Computed values

Calculations on tetragonal LiCu15InB15S32 in P-4 with B3LYP yield a density of 3.85 g/cc and an E_compound − E_competing phases of 78 meV atom⁻¹.